Calculated properties

reaction N2H4* → 2 NH2* on Mo(110) precovered with 1.1 PhMe per nm², supercell area of 1.75 nm² by r2SCAN+rVV10//rev-vdW-DF2 (remark: the same calculation in rev-vdW-DF2 missed its lab check on clean surfaces' barriers; any barrier to entering the layer is left out) -> saddle-point energy with respect to the gaseous reactant -1.27 eV
reaction Ru(Me-amd)2(CO)2* → Ru(Me-amd)(CO)2* + Me-amd* on Ru(0001) precovered with 5.0 CH3 per nm², 1.59 nm² cell, Me-amd: N,N'-dimethylacetamidinate by r2SCAN+rVV10//rev-vdW-DF2 (remark: the same calculation in rev-vdW-DF2 missed its lab check on clean surfaces' barriers; any barrier to entering the layer is left out; DFT didn't follow the whole path) -> saddle-point energy with respect to the gaseous reactant -2.07 eV